Relaxed structures from a DFT study of these cases:
- H2 adsorbed on a full inhibitor layer of 3-hexyne (bound by hexyne + H* → C6H11*; 2.7 per nm²) on amorphous WO3 with 4.1 OH per nm² (a model of tungsten's native oxide)
- the reaction C6H11O* + H2 → C6H12O + H* at a full inhibitor layer of 3-hexyne (bound by hexyne + H* → C6H11*; 2.7 per nm²) on amorphous WO3 with 4.1 OH per nm² (a model of tungsten's native oxide)
- the reaction C6H11* + H2 → C6H12 + H* at a full inhibitor layer of 3-hexyne (bound by hexyne + H* → C6H11*; 2.7 per nm²) on amorphous WO3 with 4.1 OH per nm² (a model of tungsten's native oxide)

They can include metastable forms and reference structures, such as a clean host or a free molecule. Learned potentials proposed many of the starting structures, and made any amorphous part.

A slab (C24H48O75W24), relaxed in r2SCAN+rVV10 with the first 41 atoms held:
171
Lattice="13 0 0 -6.5 11.2583 0 0 0 32.5" pbc="T T F"
O 9.265 6.312 6
O 4.03 7.802 6.834
O 5.083 1.396 6.901
O 6.802 7.093 6.996
W 8.525 6.497 7.505
O 9.619 2.319 7.848
W 5.19 7.299 7.954
O -4.59 11.031 8.09
O 8.461 4.839 8.161
O -3.351 7.589 8.39
W 5.209 1.922 8.495
O -0.436 8.037 8.541
O 4.078 3.421 8.591
O 6.772 2.964 8.651
O 0 2.267 8.779
O 4.562 5.848 8.786
O 1.914 5.646 9.039
W 8.707 3.062 9.056
O 5.324 8.605 9.173
O 6.236 0.538 9.312
O -2.498 9.727 9.434
O 3.776 1.086 9.534
O 7.17 6.813 9.628
W -1.751 8.041 9.59
W 3.143 4.679 9.686
W -3.952 10.958 9.659
O -5.116 9.355 10.006
O -2.032 6.262 10.066
O 8.383 1.628 10.191
O 9.856 3.882 10.182
O 2.038 3.284 10.321
W 0.402 2.379 10.408
O 1.269 0.734 10.642
W 6.707 8.163 10.662
O -0.513 4.042 10.75
W 7.045 0.512 11.014
O 11.819 1.503 11.228
O 2.555 7.682 11.188
O 1.342 10.29 11.179
O 3.686 5.254 11.291
O -0.996 8.367 11.286
O 5.676 9.824 11.325
W -1.938 4.946 11.441
O 5.276 7.283 11.63
O 5.36 0.21 11.718
O -3.494 10.391 11.767
O 9.242 5.766 11.967
O 7.756 7.92 12.195
W 5.125 11.239 12.218
O -1.012 6.102 12.444
W 3.577 7.03 12.372
O 7.299 1.586 12.559
O 3.202 1.678 12.64
O 3.469 11.016 12.725
O 0.626 2.827 12.848
O 10.573 3.75 12.779
W 3.886 0.15 12.932
W -0.706 8.169 13.178
W 8.751 6.797 13.339
O 1.012 8.687 13.347
O -2.709 7.703 13.432
O 2.328 6.077 13.521
O 3.638 8.485 13.527
O -1.351 9.714 13.648
O 12.632 0.006 13.661
O 7.199 5.928 13.953
O 4.607 5.896 14.078
O 5.296 0.944 14.198
O 6.221 3.478 14.271
W 6.861 1.794 14.395
W 2.448 9.744 14.42
O 8.674 2.752 14.53
W 0.73 3.288 14.518
O 9.625 5.433 14.535
O -3.665 10.853 14.52
O 1.43 11.226 14.505
O 2.638 3.52 14.618
W 10.177 3.686 14.688
O -0.882 4.127 14.745
O 10.99 1.824 14.762
O -0.551 7.186 14.835
O 8.216 8.143 14.914
H -1.333 6.654 15.049
W 3.154 5.269 15.083
O 4.017 10.482 15.318
W 6.228 5.168 15.375
H 0.555 5.816 15.431
O 0.473 1.832 15.511
O 1.16 5.049 15.554
W -4.595 9.765 15.627
W 11.816 0.495 15.67
O 1.969 8.885 15.8
O 4.567 4.413 16.019
O 6.795 10.495 16.063
H -0.743 10.56 16.146
O 6.874 1.707 16.248
O 5.944 6.753 16.339
O 7.439 4.572 16.417
H 3.787 1.686 16.452
O 3.034 6.449 16.523
O 10.272 3.819 16.551
H -2.897 6.334 16.655
H 3.647 1.208 17.006
H 4.656 8.741 17.093
O -3.717 9.573 17.079
H 1.616 10.794 17.13
H -0.262 9.214 17.164
C -0.483 10.281 17.168
O 11.472 0.888 17.291
C 7.02 1.292 17.532
H 2.408 3.572 17.496
C -2.134 4.6 17.5
C -2.289 5.931 17.459
C 6.24 7.448 17.471
H 8.107 6.452 17.622
C 0.715 11.08 17.677
H 1.545 8.063 17.809
C 5.473 8.507 17.771
H -1.362 10.453 17.792
C 2.739 6.361 17.868
H -0.738 3.107 18.029
H -1.873 7.909 18.059
H 6.792 3.238 18.169
H 4.352 5.016 18.19
C 7.395 6.948 18.282
C -1.707 6.902 18.445
C 1.949 7.278 18.437
C 6.936 2.216 18.498
C -1.411 3.806 18.535
C 2.524 3.926 18.522
H -0.622 6.762 18.483
C 3.359 5.206 18.593
H 6.151 10.332 18.597
H 7.913 7.808 18.711
H 0.904 10.855 18.726
H 9.979 2.384 18.814
H 1.527 4.088 18.933
C 5.672 9.408 18.943
H 3.663 10.216 18.897
H 6.417 5.136 18.963
H 3.009 3.124 19.079
H -0.798 4.483 19.133
C 10.623 3.019 19.423
C 6.968 5.976 19.384
H 3.488 5.496 19.638
C 4.354 9.773 19.619
H 0.061 8.807 19.743
H 6.354 8.958 19.669
H 7.839 5.572 19.905
C -2.28 6.822 19.862
H -3.352 7.015 19.859
C 1.58 7.267 19.895
C 6.981 1.98 19.968
H 9.992 3.698 20
H 3.879 8.886 20.041
H 11.172 2.378 20.115
H 0.895 6.434 20.102
H 6.322 6.469 20.114
H 7.288 0.958 20.2
H 4.861 1.599 20.248
H -2.121 5.84 20.311
H 1.634 9.398 20.276
H 7.738 2.638 20.409
H 5.309 3.297 20.411
C 0.932 8.567 20.355
H 4.512 10.497 20.42
H 2.464 7.066 20.51
H -1.809 7.566 20.508
C 5.629 2.275 20.627
H 0.609 8.497 21.394
H 5.686 2.161 21.712

A slab (C24H48O75W24), relaxed in r2SCAN+rVV10 with the first 41 atoms held:
171
Lattice="13 0 0 -6.5 11.2583 0 0 0 32.5" pbc="T T F"
O 9.265 6.312 6
O 4.03 7.802 6.834
O 5.083 1.396 6.901
O 6.802 7.093 6.996
W 8.525 6.497 7.505
O 9.619 2.319 7.848
W 5.19 7.299 7.954
O -4.59 11.031 8.09
O 8.461 4.839 8.161
O -3.351 7.589 8.39
W 5.209 1.922 8.495
O -0.436 8.037 8.541
O 4.078 3.421 8.591
O 6.772 2.964 8.651
O 0 2.267 8.779
O 4.562 5.848 8.786
O 1.914 5.646 9.039
W 8.707 3.062 9.056
O 5.324 8.605 9.173
O 6.236 0.538 9.312
O -2.498 9.727 9.434
O 3.776 1.086 9.534
O 7.17 6.813 9.628
W -1.751 8.041 9.59
W 3.143 4.679 9.686
W -3.952 10.958 9.659
O -5.116 9.355 10.006
O -2.032 6.262 10.066
O 8.383 1.628 10.191
O 9.856 3.882 10.182
O 2.038 3.284 10.321
W 0.402 2.379 10.408
O 1.269 0.734 10.642
W 6.707 8.163 10.662
O -0.513 4.042 10.75
W 7.045 0.512 11.014
O 11.819 1.503 11.228
O 2.555 7.682 11.188
O 1.342 10.29 11.179
O 3.686 5.254 11.291
O -0.996 8.367 11.286
O 5.679 9.826 11.323
W -1.937 4.948 11.434
O 5.27 7.294 11.637
O 5.365 0.203 11.724
O -3.495 10.375 11.759
O 9.239 5.765 11.962
O 7.75 7.915 12.199
W 5.127 11.239 12.221
O -1.016 6.101 12.444
W 3.572 7.036 12.379
O 7.305 1.595 12.551
O 3.209 1.662 12.626
O 3.475 11.012 12.73
O 0.654 2.788 12.797
O 10.559 3.737 12.763
W 3.882 0.131 12.923
W -0.705 8.169 13.185
W 8.752 6.792 13.339
O -2.713 7.705 13.431
O 1.008 8.692 13.366
O 2.324 6.07 13.516
O 3.611 8.479 13.557
O -1.357 9.714 13.656
O 6.129 11.254 13.668
O 7.211 5.915 13.971
O 4.614 5.899 14.077
O 5.288 0.942 14.202
O 6.213 3.474 14.266
W 6.85 1.784 14.377
W 0.756 3.269 14.465
O 9.64 5.428 14.518
W 2.442 9.753 14.461
O -3.684 10.842 14.5
O 1.427 11.236 14.488
O 8.679 2.767 14.552
O 2.655 3.522 14.562
W 10.193 3.682 14.666
O -0.847 4.118 14.663
O 10.993 1.823 14.762
O -0.55 7.191 14.836
O 8.217 8.136 14.926
W 3.162 5.266 15.074
H -1.332 6.674 15.089
O 4.017 10.487 15.342
W 6.234 5.139 15.381
O 0.488 1.823 15.47
H 0.564 5.767 15.467
O 1.179 5.008 15.568
W -4.598 9.762 15.627
W 11.824 0.5 15.676
O 1.921 8.936 15.851
O 4.556 4.397 16.011
O 6.795 10.493 16.076
O 6.917 1.658 16.226
H 3.588 1.734 16.266
O 7.429 4.521 16.427
O 5.961 6.721 16.352
O 10.384 3.884 16.529
O 3.046 6.464 16.502
H -3.073 6.357 16.66
H -0.406 10.659 16.673
H 3.205 1.387 16.802
H 4.719 8.719 17.133
O -3.695 9.593 17.066
O 11.5 0.92 17.295
C -1.909 4.769 17.307
C -2.247 6.065 17.299
C 7.274 1.017 17.367
H -0.293 3.42 17.496
C 6.286 7.4 17.485
H 8.167 6.446 17.566
H -1.774 8.096 17.647
C 0.018 11.001 17.621
H 2.549 3.634 17.742
H 8.598 2.549 17.826
H 1.392 7.918 17.757
C 5.544 8.472 17.798
C 2.794 6.391 17.859
H 0.721 10.228 17.94
C -0.84 4.127 18.127
H 4.537 5.209 18.106
C -1.607 7.132 18.133
C 8.184 1.599 18.158
H -0.528 6.979 18.157
C 7.458 6.891 18.261
H 4.737 0.728 18.371
H -0.129 4.897 18.436
C 1.894 7.213 18.409
C 3.58 5.354 18.601
H 6.039 10.345 18.645
C 2.851 4.015 18.72
H 7.958 7.75 18.708
H -1.691 10.268 18.746
C -1.092 11.177 18.659
H 6.686 4.958 18.905
H 10.89 2.627 19.017
C 5.746 9.345 18.986
H 3.499 3.264 19.175
H 3.648 9.819 19.159
C -1.392 3.377 19.339
H 1.951 4.114 19.33
C 7.117 5.861 19.34
H 9.706 0.908 19.456
C 8.623 1.072 19.478
H 5.824 0.159 19.64
H 3.801 5.741 19.598
C -2.143 7.192 19.567
H -3.225 7.318 19.576
H 6.556 8.974 19.616
H 8.167 0.1 19.675
H 0.267 8.96 19.778
C 4.461 9.471 19.799
H -0.589 2.861 19.87
H 8.023 5.566 19.872
C 1.508 7.184 19.858
H -1.885 4.059 20.034
H 0.683 6.471 19.998
H -1.913 6.272 20.108
H 6.41 6.27 20.065
H -1.706 8.026 20.117
H 4.167 8.505 20.214
H 8.744 3.018 20.433
C 1.061 8.539 20.397
H 1.887 9.249 20.409
H 2.327 6.795 20.47
C 8.289 2.043 20.614
H 4.576 10.182 20.62
H 7.21 2.192 20.693
H 0.679 8.447 21.415
H 8.657 1.668 21.571

A slab (C18H36O74W24), relaxed in r2SCAN+rVV10 with the first 41 atoms held:
152
Lattice="13 0 0 -6.5 11.2583 0 0 0 32.5" pbc="T T F"
O 9.265 6.312 6
O 4.03 7.802 6.834
O 5.083 1.396 6.901
O 6.802 7.093 6.996
W 8.525 6.497 7.505
O 9.619 2.319 7.848
W 5.19 7.299 7.954
O -4.59 11.031 8.09
O 8.461 4.839 8.161
O -3.351 7.589 8.39
W 5.209 1.922 8.495
O -0.436 8.037 8.541
O 4.078 3.421 8.591
O 6.772 2.964 8.651
O 0 2.267 8.779
O 4.562 5.848 8.786
O 1.914 5.646 9.039
W 8.707 3.062 9.056
O 5.324 8.605 9.173
O 6.236 0.538 9.312
O -2.498 9.727 9.434
O 3.776 1.086 9.534
O 7.17 6.813 9.628
W -1.751 8.041 9.59
W 3.143 4.679 9.686
W -3.952 10.958 9.659
O -5.116 9.355 10.006
O -2.032 6.262 10.066
O 8.383 1.628 10.191
O 9.856 3.882 10.182
O 2.038 3.284 10.321
W 0.402 2.379 10.408
O 1.269 0.734 10.642
W 6.707 8.163 10.662
O -0.513 4.042 10.75
W 7.045 0.512 11.014
O 11.819 1.503 11.228
O 2.555 7.682 11.188
O 1.342 10.29 11.179
O 3.686 5.254 11.291
O -0.996 8.367 11.286
O 5.702 9.824 11.341
W -1.93 4.941 11.439
O 5.278 7.299 11.645
O 5.366 0.184 11.729
O -3.507 10.368 11.76
O 9.248 5.707 12.045
O 7.772 7.892 12.196
W 5.136 11.243 12.228
O -1.013 6.101 12.446
W 3.568 7.041 12.383
O 7.272 1.625 12.54
O 3.215 1.662 12.607
O 10.661 3.671 12.729
O 3.485 11.013 12.726
O 0.649 2.798 12.817
W 3.873 0.128 12.92
W -0.714 8.157 13.187
W 8.722 6.796 13.362
O 0.986 8.675 13.391
O 2.331 6.039 13.47
O -2.724 7.669 13.454
O 3.579 8.471 13.576
O 12.614 0.015 13.691
O -1.388 9.694 13.657
O 7.233 5.878 14.023
O 4.613 5.897 14.095
O 5.27 0.926 14.21
O 6.148 3.469 14.314
W 6.815 1.791 14.371
O 1.427 11.252 14.447
O 8.634 2.811 14.525
W 0.738 3.252 14.493
W 2.443 9.772 14.497
O -3.699 10.873 14.507
O 2.652 3.498 14.613
W 10.158 3.682 14.622
O 9.678 5.411 14.65
O -0.877 4.064 14.722
O -0.581 7.149 14.838
O 10.936 1.81 14.851
O 8.19 8.147 14.899
H -1.385 6.634 15.01
W 3.143 5.261 15.06
W 6.211 5.138 15.442
H 0.528 5.78 15.358
O 4.014 10.474 15.369
O 0.47 1.797 15.49
O 1.147 5.022 15.477
W -4.6 9.764 15.622
W 11.825 0.499 15.72
O 1.876 8.99 15.885
O 4.525 4.459 16.086
O 6.795 10.468 16.101
O 6.939 1.628 16.209
H 10.417 3.678 16.335
O 2.918 6.501 16.434
O 5.994 6.737 16.39
O 7.392 4.478 16.473
H -0.78 10.584 16.738
O -3.676 9.562 17.041
H 4.479 1.472 17.069
H 0.653 7.432 17.121
C 7.171 0.78 17.252
O 11.533 0.888 17.349
H 4.611 8.545 17.345
H 9.091 1.528 17.407
H 8.266 6.533 17.469
C 6.331 7.397 17.535
C -0.534 11.229 17.592
H 2.783 3.588 17.724
C 2.345 6.367 17.693
C 8.384 0.808 17.812
C 4.765 0.86 17.928
C 1.137 6.885 17.923
C 5.497 8.363 17.951
H 3.91 0.25 18.214
C 7.579 6.929 18.221
H 4.205 5.588 18.356
H -0.3 10.571 18.428
H 3.161 10.552 18.511
C 3.154 5.535 18.644
C 2.69 4.076 18.696
H 8.075 7.789 18.675
H 5.008 1.535 18.752
H -1.047 8.312 18.826
H 6.785 5.004 18.864
C 2.378 11.204 18.917
H 1.646 4.011 19.008
H -0.369 5.902 19.027
H 5.469 10.204 18.996
C 0.364 6.703 19.189
C 5.645 9.144 19.21
C 7.311 5.861 19.286
H 1.588 10.544 19.281
H 3.298 3.506 19.4
H 3.079 5.977 19.64
C -0.385 7.961 19.62
H 6.662 9.065 19.599
H 10.278 1.395 19.707
H 8.251 5.497 19.704
H 3.623 8.735 19.913
H 0.313 8.766 19.858
H 1.012 6.354 19.996
C 9.464 0.765 20.067
H 6.71 6.27 20.101
C 4.649 8.68 20.282
H 8.703 1.412 20.508
H -0.993 7.77 20.506
H 4.844 7.644 20.566
H 9.856 0.115 20.851
H 4.725 9.3 21.177

A slab (C24H48O75W24), relaxed in r2SCAN+rVV10 with the first 41 atoms held:
171
Lattice="13 0 0 -6.5 11.2583 0 0 0 32.5" pbc="T T F"
O 9.265 6.312 6
O 4.03 7.802 6.834
O 5.083 1.396 6.901
O 6.802 7.093 6.996
W 8.525 6.497 7.505
O 9.619 2.319 7.848
W 5.19 7.299 7.954
O -4.59 11.031 8.09
O 8.461 4.839 8.161
O -3.351 7.589 8.39
W 5.209 1.922 8.495
O -0.436 8.037 8.541
O 4.078 3.421 8.591
O 6.772 2.964 8.651
O 0 2.267 8.779
O 4.562 5.848 8.786
O 1.914 5.646 9.039
W 8.707 3.062 9.056
O 5.324 8.605 9.173
O 6.236 0.538 9.312
O -2.498 9.727 9.434
O 3.776 1.086 9.534
O 7.17 6.813 9.628
W -1.751 8.041 9.59
W 3.143 4.679 9.686
W -3.952 10.958 9.659
O -5.116 9.355 10.006
O -2.032 6.262 10.066
O 8.383 1.628 10.191
O 9.856 3.882 10.182
O 2.038 3.284 10.321
W 0.402 2.379 10.408
O 1.269 0.734 10.642
W 6.707 8.163 10.662
O -0.513 4.042 10.75
W 7.045 0.512 11.014
O 11.819 1.503 11.228
O 2.555 7.682 11.188
O 1.342 10.29 11.179
O 3.686 5.254 11.291
O -0.996 8.367 11.286
O 5.672 9.827 11.312
W -1.937 4.947 11.436
O 5.273 7.293 11.635
O 5.359 0.201 11.721
O -3.503 10.378 11.769
O 9.242 5.76 11.963
O 7.756 7.913 12.196
W 5.131 11.238 12.216
O -1.011 6.098 12.444
W 3.573 7.032 12.376
O 7.289 1.596 12.549
O 3.21 1.665 12.635
O 3.478 11.014 12.732
O 0.647 2.81 12.799
O 10.566 3.735 12.764
W 3.885 0.134 12.927
W -0.702 8.166 13.183
W 8.752 6.786 13.339
O -2.705 7.687 13.437
O 1.01 8.699 13.361
O 2.324 6.073 13.513
O 3.621 8.481 13.546
O -1.361 9.707 13.644
O 6.153 11.24 13.651
O 7.208 5.917 13.966
O 4.612 5.895 14.074
O 5.296 0.935 14.205
O 6.219 3.467 14.25
W 6.858 1.77 14.397
W 2.455 9.756 14.443
W 0.754 3.275 14.471
O 9.629 5.407 14.522
O -3.659 10.852 14.529
O 1.436 11.244 14.505
O 8.685 2.731 14.553
O 2.652 3.524 14.569
O 11.015 1.81 14.725
W 10.191 3.667 14.667
O -0.857 4.111 14.694
O -0.541 7.191 14.84
O 8.231 8.127 14.919
W 3.16 5.27 15.075
H -1.328 6.681 15.088
O 4.029 10.488 15.334
W 6.233 5.125 15.371
O 0.514 1.814 15.458
H 0.56 5.774 15.464
W 11.853 0.494 15.646
O 1.174 5.014 15.565
W -4.583 9.75 15.629
O 1.946 8.929 15.829
O 4.551 4.402 16.017
O 6.805 10.473 16.062
O 6.823 1.74 16.247
O 7.429 4.501 16.412
O 5.963 6.704 16.356
H -0.432 9.609 16.445
O 10.346 3.819 16.535
O 3.026 6.476 16.492
H -3.03 6.31 16.622
H -0.871 10.153 16.707
H 8.957 0.189 17.055
O -3.704 9.568 17.081
H 4.714 8.69 17.156
O 11.563 0.944 17.262
H 4.573 1.517 17.334
C -2.012 4.677 17.391
C -2.297 5.985 17.352
C 6.285 7.374 17.495
C 6.638 1.591 17.576
H 2.538 3.629 17.626
H 8.171 6.425 17.577
H -0.426 3.327 17.746
H 1.382 8.003 17.691
C 2.728 6.427 17.84
C 5.543 8.446 17.816
H -1.978 8.009 17.864
C 5.391 1.457 18.049
H 8.51 2.425 18.031
C 8.677 0.267 18.104
H 4.437 5.213 18.179
H -0.624 6.966 18.229
C -1.066 4.001 18.325
C 7.442 6.836 18.274
C -1.715 7.027 18.261
H 1.558 10.66 18.343
C 7.912 1.566 18.351
C 1.85 7.291 18.36
C 2.692 4.029 18.631
C 3.447 5.359 18.605
H 9.592 0.228 18.695
H 5.734 10.355 18.696
H -0.422 4.766 18.763
H 6.598 4.896 18.795
H 7.931 7.668 18.783
H 10.617 2.414 18.979
C 5.74 9.308 19.014
H 2.942 0.743 19.149
H 1.714 4.144 19.098
H -2.517 10.589 19.094
H 3.256 3.283 19.191
C 7.064 5.751 19.286
H 7.695 1.697 19.412
C -1.772 3.198 19.42
C 5.046 1.184 19.48
H 6.713 9.122 19.476
C 3.821 0.281 19.606
H 3.59 5.714 19.628
H 0.057 8.967 19.556
H 3.654 9.255 19.584
C -2.186 6.935 19.716
H 7.958 5.385 19.796
H -3.274 6.936 19.776
C 1.449 7.319 19.807
H 5.895 0.719 19.988
H 4.858 2.125 20.014
H 10.589 3.841 20.027
H 6.373 6.139 20.038
H 0.708 6.531 20
C 4.629 9.107 20.048
H -1.039 2.719 20.072
H -1.83 6.02 20.195
C 0.855 8.659 20.235
H 1.611 9.445 20.232
H -1.818 7.783 20.296
H 2.301 7.076 20.449
H 4.652 8.093 20.454
H 3.593 0.077 20.654
H 4.729 9.813 20.875
H 0.439 8.599 21.242

A slab (C24H48O75W24), relaxed in r2SCAN+rVV10 with the first 41 atoms held:
171
Lattice="13 0 0 -6.5 11.2583 0 0 0 32.5" pbc="T T F"
O 9.265 6.312 6
O 4.03 7.802 6.834
O 5.083 1.396 6.901
O 6.802 7.093 6.996
W 8.525 6.497 7.505
O 9.619 2.319 7.848
W 5.19 7.299 7.954
O -4.59 11.031 8.09
O 8.461 4.839 8.161
O -3.351 7.589 8.39
W 5.209 1.922 8.495
O -0.436 8.037 8.541
O 4.078 3.421 8.591
O 6.772 2.964 8.651
O 0 2.267 8.779
O 4.562 5.848 8.786
O 1.914 5.646 9.039
W 8.707 3.062 9.056
O 5.324 8.605 9.173
O 6.236 0.538 9.312
O -2.498 9.727 9.434
O 3.776 1.086 9.534
O 7.17 6.813 9.628
W -1.751 8.041 9.59
W 3.143 4.679 9.686
W -3.952 10.958 9.659
O -5.116 9.355 10.006
O -2.032 6.262 10.066
O 8.383 1.628 10.191
O 9.856 3.882 10.182
O 2.038 3.284 10.321
W 0.402 2.379 10.408
O 1.269 0.734 10.642
W 6.707 8.163 10.662
O -0.513 4.042 10.75
W 7.045 0.512 11.014
O 11.819 1.503 11.228
O 2.555 7.682 11.188
O 1.342 10.29 11.179
O 3.686 5.254 11.291
O -0.996 8.367 11.286
O 5.682 9.826 11.323
W -1.938 4.946 11.438
O 5.27 7.292 11.635
O 5.361 0.194 11.727
O -3.503 10.378 11.774
O 9.24 5.751 11.962
O 7.755 7.907 12.19
W 5.135 11.241 12.219
O -1.013 6.101 12.442
W 3.571 7.031 12.377
O 7.278 1.617 12.533
O 3.213 1.654 12.667
O 3.479 11.019 12.723
O 0.646 2.814 12.832
O 10.579 3.739 12.777
W 3.892 0.12 12.937
W -0.697 8.166 13.18
W 8.752 6.784 13.335
O 1.011 8.7 13.336
O -2.713 7.696 13.425
O 2.324 6.077 13.526
O 3.622 8.485 13.54
O 12.64 0.002 13.664
O -1.353 9.706 13.663
O 7.21 5.911 13.967
O 4.613 5.903 14.087
O 5.317 0.934 14.208
O 6.202 3.477 14.265
W 6.869 1.789 14.386
W 2.453 9.769 14.425
O 7.948 0.003 14.472
O 8.68 2.759 14.539
W 0.756 3.28 14.502
O 9.639 5.426 14.527
O -3.638 10.829 14.546
O 2.652 3.537 14.598
W 10.194 3.682 14.68
O -0.855 4.123 14.716
O 10.998 1.82 14.78
O -0.543 7.181 14.826
O 8.203 8.129 14.894
H -1.311 6.626 15.032
W 3.158 5.291 15.097
O 4.027 10.477 15.33
W 6.23 5.14 15.379
O 0.495 1.823 15.492
H 0.563 5.775 15.525
O 1.181 5.018 15.613
W -4.583 9.732 15.634
W 11.838 0.488 15.674
O 1.9 8.943 15.793
O 4.546 4.434 16.049
O 6.819 10.488 16.065
O 6.859 1.727 16.244
H 3.91 1.811 16.309
O 7.432 4.51 16.409
O 5.989 6.726 16.369
O 10.332 3.85 16.546
O 3.04 6.532 16.482
H -2.864 6.373 16.609
H -1.187 11.031 16.679
O -3.701 9.493 17.078
H 4.85 8.774 17.217
O 11.529 0.88 17.301
C 3.935 1.336 17.291
C -2.161 5.995 17.345
H 3.05 0.709 17.404
C -1.983 4.668 17.404
C 5.213 0.512 17.48
C 6.416 1.402 17.48
H 8.234 6.376 17.505
C 6.377 7.388 17.493
H 1.393 8.098 17.628
H 2.486 10.612 17.557
H 8.803 0.04 17.781
H -0.504 3.212 17.814
C 2.803 6.586 17.841
H -1.563 7.978 17.77
C 5.689 8.486 17.846
H 3.888 2.124 18.042
H 4.459 5.281 18.138
H 2.348 3.872 18.16
C 7.554 6.827 18.226
C -1.482 6.992 18.235
H 7.843 2.649 18.313
H -0.416 6.758 18.278
C 1.919 7.463 18.327
C -1.128 3.92 18.37
H -1.336 11.219 18.421
C 7.019 1.973 18.532
H 6.443 10.291 18.648
C 3.568 5.602 18.672
H 8.094 7.657 18.681
H 6.663 4.941 18.846
H 10.36 2.461 18.896
H -0.459 4.626 18.867
C 2.716 4.39 19.049
C 6.002 9.356 19.017
H 4.034 10.232 19.214
C 7.195 5.784 19.287
C 11.039 3.151 19.397
H 0.228 9.28 19.471
H 3.294 3.676 19.638
H 1.848 4.693 19.638
H 3.909 6.11 19.578
C -2.042 7.058 19.658
H -3.1 7.317 19.652
H 6.752 8.889 19.658
H 8.104 5.394 19.75
C 1.596 7.629 19.781
C 4.761 9.708 19.835
H 1.862 9.777 19.886
C 6.638 1.794 19.963
H 10.45 3.839 20.008
H 5.968 0.938 20.079
H -1.319 2.564 20.055
H 6.569 6.219 20.069
H 0.826 6.905 20.08
C 1.092 9.035 20.093
H -1.936 6.099 20.169
H -1.517 7.814 20.246
H 4.286 8.809 20.233
H 6.068 2.672 20.298
H 2.465 7.395 20.403
H 8.465 0.782 20.565
H 5.02 10.359 20.672
H 8.491 2.525 20.82
C 7.858 1.637 20.87
H 0.797 9.129 21.14
H 7.56 1.492 21.909

A slab (C18H36O75W24), relaxed in r2SCAN+rVV10 with the first 41 atoms held:
153
Lattice="13 0 0 -6.5 11.2583 0 0 0 32.5" pbc="T T F"
O 9.265 6.312 6
O 4.03 7.802 6.834
O 5.083 1.396 6.901
O 6.802 7.093 6.996
W 8.525 6.497 7.505
O 9.619 2.319 7.848
W 5.19 7.299 7.954
O -4.59 11.031 8.09
O 8.461 4.839 8.161
O -3.351 7.589 8.39
W 5.209 1.922 8.495
O -0.436 8.037 8.541
O 4.078 3.421 8.591
O 6.772 2.964 8.651
O 0 2.267 8.779
O 4.562 5.848 8.786
O 1.914 5.646 9.039
W 8.707 3.062 9.056
O 5.324 8.605 9.173
O 6.236 0.538 9.312
O -2.498 9.727 9.434
O 3.776 1.086 9.534
O 7.17 6.813 9.628
W -1.751 8.041 9.59
W 3.143 4.679 9.686
W -3.952 10.958 9.659
O -5.116 9.355 10.006
O -2.032 6.262 10.066
O 8.383 1.628 10.191
O 9.856 3.882 10.182
O 2.038 3.284 10.321
W 0.402 2.379 10.408
O 1.269 0.734 10.642
W 6.707 8.163 10.662
O -0.513 4.042 10.75
W 7.045 0.512 11.014
O 11.819 1.503 11.228
O 2.555 7.682 11.188
O 1.342 10.29 11.179
O 3.686 5.254 11.291
O -0.996 8.367 11.286
O 5.706 9.824 11.343
W -1.938 4.933 11.454
O 5.264 7.295 11.635
O 5.364 0.187 11.735
O -3.51 10.387 11.779
O 9.226 5.735 11.991
O 7.735 7.885 12.2
W 5.14 11.242 12.227
O -1.015 6.112 12.446
W 3.572 7.032 12.374
O 7.243 1.659 12.508
O 3.224 1.666 12.664
O 3.488 10.993 12.714
O 10.621 3.752 12.782
W 3.888 0.125 12.939
O 0.601 2.846 12.889
W -0.723 8.154 13.177
W 8.743 6.778 13.353
O -2.736 7.712 13.401
O 0.991 8.652 13.388
O 2.339 6.016 13.473
O 3.583 8.447 13.585
O 12.617 0.032 13.689
O -1.365 9.704 13.658
O 7.223 5.881 14.022
O 4.619 5.876 14.101
O 5.32 0.934 14.227
O 6.146 3.474 14.346
O 7.943 0.002 14.385
W 6.866 1.803 14.357
O 8.652 2.85 14.387
W 2.427 9.762 14.457
O -3.665 10.866 14.541
W 0.728 3.259 14.564
O 9.68 5.461 14.57
O 2.625 3.491 14.687
W 10.171 3.694 14.745
O 10.932 1.819 14.841
O -0.621 7.147 14.833
O -0.922 4.058 14.86
O 8.199 8.155 14.9
H -1.425 6.623 14.984
W 3.131 5.277 15.074
O 4.008 10.468 15.335
W 6.206 5.148 15.427
H 0.502 5.807 15.359
O 0.456 1.798 15.542
O 1.125 5.053 15.492
W -4.606 9.764 15.633
W 11.798 0.488 15.719
O 1.857 9.045 15.878
O 4.509 4.5 16.114
O 6.781 10.48 16.089
O 7.054 1.656 16.199
O 2.904 6.566 16.394
O 6.008 6.745 16.376
O 7.387 4.487 16.487
H 4.343 1.91 16.559
O 9.988 3.747 16.603
H -1.059 10.909 16.672
H 9.068 3.93 16.897
H 0.609 7.471 16.996
H 4.68 8.681 17.11
O -3.714 9.556 17.073
O 11.457 0.864 17.341
C 6.877 1.026 17.389
C 5.547 0.355 17.507
C 4.388 1.352 17.496
C 6.284 7.433 17.516
H 3.439 0.829 17.63
H 8.202 6.544 17.65
C 2.333 6.519 17.66
C 1.111 7.019 17.843
C 5.482 8.466 17.812
H 8.766 1.631 17.998
H 2.73 3.779 17.97
C 7.854 1.119 18.301
H 4.499 2.073 18.307
H 4.205 5.798 18.347
C 7.439 6.934 18.329
H -0.974 11.015 18.417
H -1.101 8.494 18.545
C 3.166 5.794 18.674
H 3.647 10.248 18.72
H 6.574 4.998 18.839
H 7.89 7.781 18.847
H 6.128 10.252 18.754
C 2.684 4.359 18.895
C 5.58 9.337 19.016
H -0.364 6.173 19.106
C 0.358 7 19.132
H 1.653 4.345 19.251
C 7.035 5.852 19.337
C -0.399 8.306 19.361
H 0.294 9.148 19.402
C 4.194 9.736 19.515
H 3.31 3.85 19.63
H 3.131 6.344 19.619
C 7.798 0.62 19.707
H 6.152 8.848 19.808
H 3.612 8.86 19.811
H 1.8 10.908 19.781
H 7.912 5.49 19.877
H 6.763 0.453 20.016
H 1.025 6.792 19.973
H 6.325 6.249 20.065
H -0.965 8.279 20.293
H 9.521 1.752 20.374
H 4.26 10.413 20.369
C 8.481 1.595 20.666
H 7.982 2.566 20.655
H 8.467 1.216 21.689
